Calculated properties

Li₂ScTaS₄ (lithium scandium tantalum sulfide) in #10, +1.5% [010] uniaxial strain | PET-MAD-S 1.6 (machine-learned potential) | volume: 16.9 Å³ per atom
Pb4Zn2SeTe5 in Pm, -0.8% biaxial strain in the (010) plane | DFT (PBE) (remark: doubtful) | hole mass (harmonic mean over directions): 0.451 m_e